Formula; Symmetry; System; Functional; Average DOS within approximately ±0.2 eV of the Fermi level [states/eV per atom]; Energy relative to the unstrained structure [meV/atom]; Applied uniaxial stress (σ > 0 for tension) [GPa]
monoclinic Zr2W2N3; C2/m; uniaxial [100] strain of +0.8%; HISS; 0.172; 0.883; 2.854